Computed values

Compound, Case, Method, Remark, Result
TaCl2 adsorbed on Si-terminated TaSi2(10-12), -, rev-vdW-DF2, this method missed its lab check, "formation energy (against Ta(s), HCl(g) and H2(g)) -2.91 eV"
interstitial F in non-crystalline Ga₂O₃, "site of a threefold-coordinated fluoride anion at charge -1, F–Ga distances of 2.03, 2.06 and 2.29 Å, Fermi energy at the conduction band edge, with respect to ½F₂", HISS, a learned potential made the glass; not checked against measurements; one site in one model, formation energy (charge -1) -4.32 eV